non-polar orthorhombic (Pbcn) HfO2 with Sr on 3.12% of the cation sites and compensating vacancies on 1.56% of the O sites, clamped to the polar phase's (001) plane at -3% biaxial strain, in its own lowest orientation, one quasi-random Hf31SrO63 cell
functional: r2SCAN
remark: not checked against measurements
energy relative to the polar orthorhombic Pca2_1 film: -25.2 meV per formula unit